Simulation summary

Within transition-state theory on optB88-vdW//r2SCAN+rVV10, the reaction [C2H3O2]* + HfCp2Me2 → Me* + [C2H3O2]Hf(C5H5)2Me (HfCp2Me2 = bis(cyclopentadienyl)dimethylhafnium) at a full inhibitor layer of acetic acid (bound by AcOH + NH2* → C2H3O2* + NH3; 4.3 per nm²) on a-Si₃N₄ with 4.3 NH₂/nm² and 4.3 NH/nm² (A = 1.16 nm², P = 10 Pa) (remark: not checked against measurements; from a constrained structure, not a true saddle; its edge-sharing tetrahedra may be unusually reactive; one patch of a glass that a learned potential made; other bonds change too; the slab has a lower form; the true top may be higher; with estimated vibrations) is found to have a lg(k/s⁻¹) for the reaction starting from the adsorbed state, 250 °C of -13.1.
Within r2SCAN+rVV10, wurtzite ZnO doped with 33.3% Mg on the cation sites ((0001) epitaxial film, -3% biaxial strain, alloy modeled by one Zn₃₂Mg₁₆O₄₈ SQS) (remark: not checked against measurements) is found to have a √(C33^D/ρ) of 7.56 km s⁻¹.
V_O at the 180° (010) domain wall in orthorhombic Pca2_1 HfO₂ (with the tetragonal pattern reversed and the polar layers in register, which is locally Pbca, charge +2, defect at (0.25, 0.75, 0.25) of the non-polar parent's cell, 3-fold O site, one defect per 53 Å² of wall, wall moving with oxygen staying in its cation tetrahedron) was studied in LDA on r2SCAN+rVV10 geometries (remark: not checked against measurements), where its intrinsic domain-wall motion barrier (no defect) for the same wall area equals 1.975 eV.
Within r2SCAN, P42/nmc tetragonal ZrO₂, Y on 6.25% of cation sites, compensating O vacancies on 1.56% of O sites (lattice-matched to the polar phase's (111) plane under -1% biaxial strain, own minimum-energy orientation, cation disorder from a single Zr₃₀Y₂O₆₃ SQS) (remark: the same calculation in r2SCAN+rVV10 missed its lab check) is found to have an energy difference from the polar Pca2_1 film, E − E_film(Pca2_1) of 1.5 meV per formula unit.